First-principles data

With r2SCAN meta-GGA, we obtain for the (100) surface plane of In6 P1 Sb5 (space group C2) (6.8 Å thin film) an E_surf of 0.5 J m-2.
With HSE06 hybrid DFT, we obtain for neutral antisite germanium on the silicon sublattice in ordered Sn0.5GeSi1.5N4 (space group R-3m) (28-atom supercell, referenced to the pure elements) (remark: doubtful: it includes the strain energy of another functional's geometry) a formation energy E_f of 2.5 eV.
With DFT (PBEsol), we obtain for neutral antisite magnesium on the indium sublattice in In3 Mg3 Pt2 Rh1 (space group P31m) (54-atom supercell, referenced to the pure elements) a formation energy E_f of 0.0 eV.
With r2SCAN+D3(BJ), we obtain for the (100) surface plane of Cl2 Cu1 Li4 N1 (space group Immm) (3.6 Å thin film) a valence band maximum below the vacuum level of 4.6 eV.
With DFT (PBEsol), we obtain for the (110) surface plane of chalcopyrite zinc tin nitride (8.4 Å thin film) a conduction band minimum below the vacuum level of 5.0 eV.
With DFT (PBEsol), we obtain for a (001)-oriented slab of Ag2 Pd3 Pt1 (~8 Å thick, indexed on the ordered crystal's axes) an a-axis length of 2.754 Å, a lattice parameter b of 7.937 Å, a mean nearest-neighbour (NN) spacing of 2.707 Å and a distance between the outermost atomic planes of 7.049 Å.
Calculations on neutral antisite strontium on the indium sublattice in Bi2 In1 Sr1 (space group P4/mmm) (32-atom supercell, referenced to the pure elements) with HSE06 hybrid DFT (remark: doubtful: it includes the strain energy of another functional's geometry) yield a formation energy E_f of -1.3 eV.
With DFT (PBEsol), we obtain for the (10-11) surface of Au6Cu7 (space group R-3m) (4.2 Å film) an E_surf of 1.3 J m-2.
Calculations on a neutral palladium-site vacancy (12-fold site) in Ge1 Pd3 (space group I4/mcm) (32-site supercell) with TPSS yield a near-Fermi-level density of states (DOS, window half-width ≈ 0.4 eV) of 0.357 states/eV per atom.
Calculations on a neutral molybdenum-site vacancy in ordered W0.5Mo0.5Pt (space group P4/mmm) (32-site supercell) with r2SCAN meta-GGA yield a mean outward relaxation of the nearest neighbours around the defect of -0.023 Å and a largest host-atom relaxation distance of 0.050 Å.
With DFT-LDA, we obtain for the (110) surface plane of Fe1 Pd1 Rh1 Zn1 (space group F-43m) (8.4 Å thin film) a WF of 5.1 eV.
With r2SCAN meta-GGA, we obtain for the (11-20) surface of Cs2Y2S3Te (space group P3m1) (6.2 Å film) a conduction band minimum below the vacuum level of 2.0 eV.